First-principles data

Mn3Ag2S6 (space group C2/m, monoclinic) | r²SCAN | highest phonon frequency: 337 cm-1 | mean phonon frequency: 185 cm-1 | Debye temperature of the mean phonon frequency: 355 K | widest phonon gap: 0 cm-1 | zero point energy: 34.4 meV/atom | isochoric specific heat at 298 K: 0.442 J/(g K)